Computed values

Compound	Functional	Remark	Thermochemical threshold at 0 K [eV]
gas-phase dissociative electron attachment e⁻ + Ta(OEt)5 → Ta(OEt)4 + OEt⁻	ωB97M-V//ωB97X-D3(BJ)	not checked against measurements	2.89
gas-phase dissociative electron attachment e⁻ + W(vinyl)F5 → W(vinyl)F4⁻ (rearranged) + F	r2SCAN-D4//ωB97X-D3(BJ)	not checked against measurements; a ground state's spin is unsure	2.22